Calculated properties

* CaIr2SiGe in I4mm, #107: vdW-DF-cx average volume per atom 17 Å3/atom
* Ir2Au in I4/mmm, #139: HSE06 average volume per atom 15 Å3/atom
* FrRb3Te2 in P-4m2, #115: r2SCAN average volume per atom 55 Å3/atom
* Ti4Pt4In2BiSb in I-4, #82, [110] axis strained uniaxially by +3%: PET-OMAD-S (machine-learned potential) average volume per atom 20 Å3/atom
* Pb2TiNbO6 in P4/mmm, #123, under biaxial strain of -1% in the (001) plane: CHGNet 0.3.0 (machine-learned potential) average volume per atom 13 Å3/atom
* lithium thioantimonate (Li3SbS4) in I-42m, #121: vdW-DF3-opt2 average volume per atom 22 Å3/atom
* MgPb5ZnTe7 in R3m, #160: r2SCAN average volume per atom 41 Å3/atom
* V2MoAl in P42/mmc, #131: PET-OMAD-S (machine-learned potential) average volume per atom 14 Å3/atom
* GaBP2 in Cm, #8: PBEsol+D3 average volume per atom 15 Å3/atom
* PB3O6 in C2, #5: r2SCAN average volume per atom 10 Å3/atom
* BaSr2Mg in P4/mmm, #123: r2SCAN average volume per atom 49 Å3/atom
* B7N4P3 in I-4m2, at 3 GPa: r2SCAN average volume per atom 8 Å3/atom
* Nb2Ag in I4/mmm: LAK average volume per atom 19 Å3/atom
* Cu2ZnSiSe2Te2 in Fmm2, #42: PBEsol average volume per atom 23 Å3/atom
* Ca3Al2Te6 in R3: PET-OMAD-S (machine-learned potential) average volume per atom 37 Å3/atom
* YRhGe3 in I4mm, #107: PBEsol average volume per atom 19 Å3/atom